Simulation summary

Within r2SCAN+rVV10, amorphous As11Te89 (remark: a learned potential made the glass) is found to have a density of 5.690 g/cm³, a Young's modulus of 19.5 GPa, a mean coordination of 2.36, a mean bond length of 2.813 Å and a formation energy of 0.124 eV/atom.
a-Si<sub>23.6</sub>P<sub>5</sub>Al<sub>4.7</sub>O<sub>66.7</sub> was studied in r2SCAN+rVV10 (remark: a learned potential made the glass), where its density equals 2.329 g/cm³, its Young's modulus equals 70.4 GPa, its mean coordination of the cations equals 4.03, its mean bond length equals 1.626 Å and its formation energy equals -2.88 eV/atom.
a-GeSbTe (atomic ratio Ge:Sb:Te = 13:32:55) was studied in r2SCAN+rVV10 (remark: a learned potential made the glass), where its density equals 5.771 g/cm³, its Young's modulus equals 21.7 GPa, its mean coordination equals 2.68, its mean bond length equals 2.836 Å and its formation energy equals 0.0224 eV/atom.
a-Si<sub>29.1</sub>Al<sub>5.1</sub>O<sub>65.8</sub> was studied in r2SCAN+rVV10 (remark: a learned potential made the glass), where its density equals 2.341 g/cm³, its Young's modulus equals 73.5 GPa, its mean coordination of the cations equals 4.02, its mean bond length equals 1.636 Å and its formation energy equals -2.98 eV/atom.
a-TaWSiN (atomic ratio Ta:W:Si:N = 58:6:26:10) was studied in r2SCAN (remark: a learned potential made the glass), where its density equals 13.18 g/cm³, its mean coordination equals 11.3, its mean bond length equals 2.817 Å and its formation energy equals -0.339 eV/atom.
a-Si<sub>22.4</sub>Zn<sub>6.8</sub>Ti<sub>6.4</sub>O<sub>64.4</sub> was studied in r2SCAN+rVV10 (remark: a learned potential made the glass), where its density equals 2.886 g/cm³, its Young's modulus equals 64.5 GPa, its mean coordination of the cations equals 4.09, its mean bond length equals 1.734 Å and its formation energy equals -2.81 eV/atom.
a-Al<sub>38.4</sub>Sr<sub>2</sub>O<sub>59.6</sub> was studied in r2SCAN+rVV10 (remark: a learned potential made the glass), where its density equals 3.324 g/cm³, its Young's modulus equals 162 GPa, its mean coordination of the cations equals 4.81, its mean bond length equals 1.880 Å and its formation energy equals -3.24 eV/atom.
a-Si<sub>19.8</sub>Al<sub>16.2</sub>O<sub>64</sub> was studied in r2SCAN+rVV10 (remark: a learned potential made the glass), where its density equals 2.572 g/cm³, its Young's modulus equals 87.5 GPa, its mean coordination of the cations equals 4.16, its mean bond length equals 1.701 Å and its formation energy equals -3.03 eV/atom.